First-principles data

Formula  Space group  Functional  Remark  ΔHf [eV/atom]
tetragonal Cr2Fe2PtNi3  No. 107  r2SCAN  doubtful: it relaxed to a cell whose proportions differ from the given one's by over 8%  0.00
IrCu2Al4  Cmmm  PBEsol  -  -0.48
H2ZnF4  C2/m  RPA@r²SCAN  doubtful: it includes the strain energy of another functional's geometry  -1.90
cubic Rb2UBr6  No. 225  r2SCAN  -  -1.97
La2Ru3Pd4  Fmmm  HSE06  doubtful: it includes the strain energy of another functional's geometry  -0.45
SnSTe  P-6m2  rev-vdW-DF2  -  -0.09
AuIn4  I41/a  PET-OMat-S (machine-learned potential)  -  -0.12
tetragonal Tl2SCl4Br2  No. 139  HSE06  -  -0.48